According to r2SCAN-D4//ωB97X-D3(BJ), gaseous GeBr2 (name: dibromogermylene) (remark: this method's mean absolute error is over its lab check's limit) has a vertical IE of 9.73 eV. At the r2SCAN-D4/SMD//B3LYP-D4 with 12 explicit outer waters level, the aqueous equilibrium [Ni(C2H8N2)(H2O)4]²⁺ + C2H8N2 ⇌ [Ni(C2H8N2)2(H2O)2]²⁺ + 2 H2O (ligand, in any protonation state: ethylenediamine) (remark: the same calculation in ωB97M-V/SMD missed its lab check; the method's mean absolute error on like measurements is 1.9 log units; a structure keeps a stray imaginary mode) shows a log10 of the stability constant at 25 °C of 9.6. At the r2SCAN+rVV10 level, WCl6 on an initially clean (110) surface of RuAl (associative (non-dissociative) adsorption at 1.00 nm⁻²) (remark: this method missed its lab check; at best metastable, as a reacted form is lower in r2SCAN+rVV10) shows an adsorption energy (negative if bound) of -2.99 eV. At the r2SCAN+rVV10 level, cubic (zinc blende) AlN with 2.08% cation substitution by Be and 2.08% anion substitution by O (σ = 0, single SQS configuration, Al47BeN47O) shows a cell volume normalized per cation site of 20.70 Å³. According to DD-PBE0 on r2SCAN geometries, interstitially incorporated Cu in amorphous LaAlO3 (+1 charge state, Fermi level at the middle of the gap, averaged over supercells using the most stable site in each) (remark: not checked against measurements; a learned potential made the glass) has an E_sol (ref. free Cu atom) of -2.43 eV. At the RPBE//rev-vdW-DF2 level, the reaction CHCHCHCHCHO* + O* → CHCHCHCHCO* + OH* on Rh(111) (remark: not checked against measurements) shows a ΔE_r (each adsorbed species calculated separately) of -0.16 eV. At the B2GP-PLYP-D3(BJ)//ωB97X-D3(BJ) level, the gas-phase dissociation TaCl2(OMe) → TaCl2 + OCH3 (remark: not checked against measurements; a ground state's spin is unsure) shows a bond dissociation energy D_0 of 5.18 eV. According to r2SCAN-D4//PBE0-D3(BJ), the gas-phase reaction BCl2(NEtMe) → BHCl2 + MeN=CHMe (remark: not checked against measurements) has a heat of reaction at 298 K (ΔH, negative if exothermic) of 209.6 kJ mol⁻¹. According to r2SCAN+rVV10, the reaction MoCl5 → MoCl4* + Cl* at a full inhibitor layer of pyridine (bound by pyridine → C5H4N* + ½ H2; 4.7 per nm²) on clean Cu(111) surface (in-plane cell area 1.48 nm²) (remark: not checked against measurements; a product has no bond to the surface, and might desorb; the inhibitors move aside, over an unknown barrier) has an energy change of reaction from isolated reactants to adsorbed products of -1.93 eV. At the harmonic transition-state theory on optB88-vdW//rev-vdW-DF2 level, the reaction MoCl5* + H* → MoCl4* + HCl* on Si-terminated Mo5Si3(110) (remark: the same calculation in rev-vdW-DF2 missed its lab check on barriers; only an estimate, as no saddle converged; further bonds break past the saddle) shows a log10(k_f/s⁻¹) at 200 °C, per site at unit coverages of -8.7, a log10(k_f/s⁻¹) at 300 °C, per site at unit coverages of -4.5 and a log10(k_f/s⁻¹) at 400 °C, per site at unit coverages of -1.6. According to r2SCAN+rVV10, an I atom (in HfI3; bonded to Hf; one of 3 alike) of reacted HfI4 (split into ClHfI3 (with Cl from the slab, with no bond to the surface) and I (on Si)) on Si(100)-(2×1), with one Cl on each dimer atom (coverage 0.85 per nm²) (remark: other products may be lower) has a bonded I–Hf distance of 2.66 Å and a z coordinate relative to the highest non-hydrogen atom of the slab without adsorbate of 3.3 Å. At the ωB97M-V//ωB97X-D3(BJ) level, the gas-phase ligand exchange MoO2Cl2 + Si2H6 → MoH(O)2Cl + SiH3SiH2Cl (remark: not checked against measurements) shows a heat of reaction ΔH at 298 K of 34.6 kJ mol⁻¹, a molar Gibbs energy change on reaction at 100 °C and a pressure of 1 bar of 25.6 kJ mol⁻¹, a molar Gibbs energy change on reaction at 200 °C and a pressure of 1 bar of 23.4 kJ mol⁻¹, a molar Gibbs energy change on reaction at 300 °C and a pressure of 1 bar of 21.2 kJ mol⁻¹ and a molar Gibbs energy change on reaction at 400 °C and a pressure of 1 bar of 19.0 kJ mol⁻¹. At the DD-PBE0 level, H interstitial in amorphous InGaZnO4 (avg. over sites) (remark: a learned potential made the glass; not checked against measurements; leaves out levels buried in the valence band, so may be too shallow; some of its traps are shallow in r2SCAN, and may ionise in a larger cell) shows a filled Kohn-Sham defect level relative to the conduction band minimum (charge -1, as a hydroxyl beside two trapped electrons) of -1.71 eV. At the PBE0-D3(BJ) level, the gas-phase reaction Al(nPr)3 → AlH(nPr)2 + propene shows a transition-state imaginary wavenumber (magnitude) of 615 1/cm, a C···H separation in the TS structure for the bond undergoing scission of 1.757 Å, an Al···C separation in the TS structure for the bond undergoing scission of 2.132 Å and an Al···H separation in the TS structure for the nascent bond of 1.670 Å. According to rev-vdW-DF2//r2SCAN+rVV10, the reaction tBuCOOH → O2CtBu* + H* (by O-H scission, opening one of the surface's Si-O bonds; tBuCOOH = pivalic acid) on methyl-terminated amorphous SiO2 with residual OH (2.8 Si-CH3 and 1.4 OH per nm²), a model of SiOCH (in-plane cell area 1.45 nm²) (remark: r2SCAN+rVV10 missed its lab check on barriers; one patch of a glass that a learned potential made; the slab may have a lower form) has an energy barrier with respect to the adsorbed state of 1.10 eV and an energy of the transition state with respect to the separated reactants of 0.27 eV. At the rev-vdW-DF2//r2SCAN+rVV10 level, initially unpassivated cubic TaN(100) with chlorine adsorbed to an areal density of 2.6 atoms/nm² (0.77 nm² slab cell) (remark: the starting surface has a lower form) shows an electronic work function of 5.17 eV and a work function change relative to the unmodified surface of 1.65 eV. At the one-shot HSE06 on r2SCAN+rVV10 orbitals and geometries level, a free-standing (110) slab of polar orthorhombic (Pca21) ZrO2 with 8 cation layers (polar axis along c, 3 O replaced by NH on each surface per 37 Å² cell) (remark: this method missed its lab check; sensitive to the arrangement of H; the k-mesh can miss a band edge) shows an E_vac − E_VBM(bulk) on the side with the higher vacuum level of 6.80 eV and an E_vac − E_VBM(bulk) on the side with the lower vacuum level of 6.34 eV. According to ωB97M-V//ωB97X-D3(BJ), the gas-phase DEA pathway of Ru(CO)3 with Ru(CO)2⁻ as the ionic fragment and CO as the neutral fragment (remark: not checked against measurements) has a 0 K thermochemical threshold energy of 0.35 eV. According to DFT-HSE06, Hf_ad on free-standing ML h-BN (remark: the conduction band edge is a weakly bound state; such values missed their lab check) has a (+2/+1) thermodynamic transition level below the conduction band edge of 6.75 eV, a (+1/0) thermodynamic transition level below the conduction band edge of 3.44 eV and a (0/-1) thermodynamic transition level below the conduction band edge of 0.49 eV. At the r2SCAN+rVV10 level, (Sc, Ta) co-doped rutile TiO2 with 1 Sc and 1 Ta on Ti sites in 8 formula units (most stable configuration found, cell and ions fully relaxed, Cm symmetry, ideal rutile axes (a ≤ b)) (remark: not checked against measurements; functionals give different space groups) shows a lattice parameter along the a axis of 4.633 Å, a b-axis length of 4.633 Å, a length of lattice vector c of 2.998 Å, a volume per formula unit of 32.17 Å³ and a largest departure of a unit-cell angle from 90° of 0.7 deg. At the DFT-PBEsol level, the (212) twin boundary in rutile SnO2 (remark: from thin grains and few k-points, so it can be tenths of an eV off; the two grains' band edges are offset, which narrows the gap) shows an E_HO − E_VBM(bulk) of -0.07 eV and a lowest unoccupied level minus the bulk CBM of 0.00 eV. According to DFT-r2SCAN, the symmetric Σ17 (223) [1-10] tilt boundary in body-centered cubic niobium (remark: not checked against measurements) has a W_sep referenced to bulk-cut surfaces after relaxation of 4.17 J/m2 and a Griffith work of fracture of the perfect crystal on the boundary planes of 5.10 J/m2. At the ωB97M-V//ωB97X-D3(BJ) level, the gas-phase dissociative electron attachment e⁻ + Fe(CO)3(NCMe) → Fe(CO)2(NCMe)⁻ + CO (NCMe: acetonitrile) (remark: not checked against measurements; the double hybrid and the other functionals disagree; spin-contaminated) shows a 0 K thermochemical threshold energy of 0.62 eV. At the DFT-r2SCAN level, an O atom (bonded to 2 In, 1 Ga and 1 Zn; 2.76 Å from the defect) at an O vacancy holding two H (charge 0; as two H on metals; the missing O was bonded to 3 In and 1 Ga; nearest metals Ga at 1.9 Å, In at 2.3 Å, In at 2.3 Å, In at 2.4 Å and In at 3.5 Å) in a-In–Ga–Zn–O with cation ratio In:Ga:Zn = 5:1:3 (remark: such values missed their lab check; a learned potential made the glass) shows a ¹⁷O quadrupolar coupling constant C_Q of 1.97 MHz and an asymmetry η_Q of the quadrupole coupling tensor of 0.13.